DFT results

| crystal | symmetry | case | functional | remark | result |
|---|---|---|---|---|---|
| wurtzite aluminum nitride | P6₃mc | Hf-Hf pair (Hf(Al)–Hf(Al)), energetically preferred configuration in each charge state | HSE06 | the spin is unsure; it may have changed its form; not checked against measurements | CTL (0/-1) referenced to the valence band edge, -2% in-plane biaxial strain on (001) 5.238 eV |
| wurtzite zinc oxide | - | vacancy-Ag pair (V(O)–Ag(Zn)), energetically preferred configuration in each charge state | HSE06 | a charge isn't stable at this strain; not checked against measurements | CTL (+2/+1) referenced to the valence band edge, -2% in-plane biaxial strain on (001) -0.031 eV |